Calculated properties

TM gives Mn$_{3}$AlB$_{4}$ (space group #47) a near-Fermi-level density of states (DOS, window half-width ≈ 0.2 eV) of 0.351 states/eV per atom, a spin polarization near the Fermi level of 14.42 % and a largest single-site spin moment (m$_{max}$) of 1.735 μ_B.
AM05 gives BeAu2SiTe4 (space group I-42m) a near-Fermi-level density of states (DOS, window half-width ≈ 0.2 eV) of 0.107 states/eV per atom.
DFT (LDA) predicts that Ir$_{2}$Cu$_{3}$Al$_{3}$ (space group #156) (+1.5% biaxial strain parallel to (0001)) has a near-Fermi-level density of states (DOS, window half-width ≈ 0.2 eV) of 0.301 states/eV per atom.
DFT-PBEsol gives MgScAg$_{2}$ (space group #123) (lattice parameters set to MgYAg$_{2}$ values) a near-Fermi-level density of states (DOS, window half-width ≈ 0.2 eV) of 0.621 states/eV per atom, an average band velocity magnitude at E$_{F}$ of 5.334 10⁵ m/s, a Hill shear modulus of 23.63 GPa, a modulus of elasticity (Hill average) of 60.53 GPa, an elastic stiffness constant C$_{11}$ of 61.87 GPa and an elastic stiffness constant C$_{12}$ of 37.69 GPa.
DFT-r2SCAN gives Pd$_{2}$Pt$_{2}$Ni$_{3}$ (space group #65) (lattice parameters set to Co$_{2}$Pt$_{2}$Ni$_{3}$ values) a near-Fermi-level density of states (DOS, window half-width ≈ 0.2 eV) of 0.972 states/eV per atom, a spin polarization near the Fermi level of -43.34 % and a largest single-site spin moment (m$_{max}$) of 0.871 μ_B.
MS0 predicts that YAuTe2 (space group R-3m) has a near-Fermi-level density of states (DOS, window half-width ≈ 0.2 eV) of 0.045 states/eV per atom.
r²SCAN+rVV10+SOC predicts that Ni$_{3}$Ga (space group #139) (uniaxial strain ∥ [110]: +0.75%) (remark: doubtful: the average over energy may be far from the value at the Fermi level itself, and can even change the other way) has a near-Fermi-level density of states (DOS, window half-width ≈ 0.2 eV) of 1.282 states/eV per atom.
r²SCAN+rVV10 gives Mo$_{4}$S$_{3}$ (space group #166) (lattice parameters set to Bi$_{4}$S$_{3}$ values) a near-Fermi-level density of states (DOS, window half-width ≈ 0.2 eV) of 0.738 states/eV per atom.
DFT-r2SCAN predicts that cobalt distannide (space group #140) has a near-Fermi-level density of states (DOS, window half-width ≈ 0.2 eV) of 0.449 states/eV per atom.
r²SCAN+rVV10 predicts that B11 TiAu (space group P4/nmm) (-1.5% biaxial strain in the (110) plane) has a near-Fermi-level density of states (DOS, window half-width ≈ 0.2 eV) of 0.489 states/eV per atom and an average band velocity magnitude at E$_{F}$ of 4.238 10⁵ m/s.
rev-vdW-DF2 gives ScIn$_{2}$Te$_{4}$ (space group #166) a near-Fermi-level density of states (DOS, window half-width ≈ 0.2 eV) of 0.460 states/eV per atom.
vdW-DF2 predicts that BaIr$_{2}$Tl$_{5}$ (space group #71) (pressurized to 4.5 GPa) has a near-Fermi-level density of states (DOS, window half-width ≈ 0.2 eV) of 0.445 states/eV per atom.
DFT-r2SCAN predicts that Li$_{2}$BaCd$_{2}$Ge$_{2}$ (space group #166) (uniaxial strain ∥ [1-100]: +2%) has a near-Fermi-level density of states (DOS, window half-width ≈ 0.2 eV) of 0.211 states/eV per atom, a strain energy E$_{s}$ of 2.297 meV/atom and a longitudinal stress in uniaxial tension (+) or compression (−) of 1.723 GPa.
DFT-r2SCAN predicts that TiFeNiZn (space group #216) (lattice parameters set to TiFeNiAl values) (remark: doubtful) has a near-Fermi-level density of states (DOS, window half-width ≈ 0.2 eV) of 0.878 states/eV per atom, an average band velocity magnitude at E$_{F}$ of 2.886 10⁵ m/s, a spin polarization near the Fermi level of -11.99 % and a largest single-site spin moment (m$_{max}$) of 1.692 μ_B.
SCAN gives Mn$_{3}$Fe$_{2}$Pt (space group #156) (remark: not the ground state) a near-Fermi-level density of states (DOS, window half-width ≈ 0.2 eV) of 0.870 states/eV per atom, a spin polarization near the Fermi level of -60.20 % and a largest single-site spin moment (m$_{max}$) of 3.786 μ_B.
SOGGA predicts that Y$_{2}$CoNi$_{4}$Si$_{3}$ (space group #115) (uniaxial strain ∥ [100]: -2%) has a near-Fermi-level density of states (DOS, window half-width ≈ 0.2 eV) of 0.827 states/eV per atom, a spin polarization near the Fermi level of -21.17 %, a largest single-site spin moment (m$_{max}$) of 1.441 μ_B, a strain energy E$_{s}$ of 2.711 meV/atom and a longitudinal stress in uniaxial tension (+) or compression (−) of -2.563 GPa.